DFT results

amorphous HfO2 with 6.7 OH per nm², HfCl4 adsorbed on a full inhibitor layer of hexanethiol (bound by HexSH + OH* → C6H13S* + H2O; 4.2 per nm²), less one molecule per cell,, 1.19 nm² cell; transition-state theory on optB88-vdW//r2SCAN+rVV10 (remark: not checked against measurements; one patch of a glass that a learned potential made; with estimated vibrations); Arrhenius activation energy of molecular desorption (250 °C) 1.73 eV; log10 of the rate constant of molecular desorption in s⁻¹ (150 °C) -2.9; log10 of the rate constant of molecular desorption in s⁻¹ (250 °C) 1.1; log10 of the rate constant of molecular desorption in s⁻¹ (350 °C) 3.7
amorphous SiO2 with 4.1 OH per nm², Mo(CO)6 adsorbed on a full inhibitor layer of 1,2,4-triazole (bound by triazole + OH* → C2H2N3* + H2O; 3.4 per nm²), 1.45 nm² cell; transition-state theory on optB88-vdW//r2SCAN+rVV10 (remark: not checked against measurements; one patch of a glass that a learned potential made; the slab has a lower form; with estimated vibrations); Arrhenius activation energy of molecular desorption (250 °C) 0.63 eV; log10 of the rate constant of molecular desorption in s⁻¹ (150 °C) 8.9; log10 of the rate constant of molecular desorption in s⁻¹ (250 °C) 10.3; log10 of the rate constant of molecular desorption in s⁻¹ (350 °C) 11.3